Crystal & Symmetry & System & Functional & Result \\
\hline
Ca3 N6 W2 & I4/mmm, No. 139 & (101) facet, 11.4 Å thick layer & r2SCAN+SOC & electron affinity 3.28 eV \\
Co1 Ir1 Zn1 Zr1 & F-43m, No. 216 & (110) facet, 6.5 Å thick layer & DFT-HSE06 & density of states within about 0.2 eV of the Fermi level 0.494 states/eV per atom \\
ScAlO3 perovskite & Pnma & (100) surface, 5.2 Å film & mBEEF & ionization potential 6.32 eV \\
N4 Ti2 V1 Zr1 & R-3m, No. 166 & (11-20) facet, 7.5 Å thick layer & vdW-DF-cx & work function 2.81 eV \\
B4 Pr1 & P4/mbm, No. 127 & (100) facet, 3.6 Å thick layer & DFT-PBEsol & surface energy 2.28 J/m2 \\
VPt8 & - & (110) film, about 12 Å thick, with Pd for the outermost Pt & DFT-r2SCAN & density of states within about 0.2 eV of the Fermi level 1.063 states/eV per atom \\
ordered W1.5Mo1.5Ni & P4mm, No. 99 & neutral V_Ni (next to 8 Mo and 4 W), 32 atoms/cell & r2SCAN+rVV10 & density of states within about 0.4 eV of the Fermi level 0.840 states/eV per atom \\
Ir1 Ni4 Pd3 Si8 & Cm, No. 8 & neutral Pd_i, 32 atoms/cell & DFT-PBEsol & density of states within about 0.4 eV of the Fermi level 0.284 states/eV per atom \\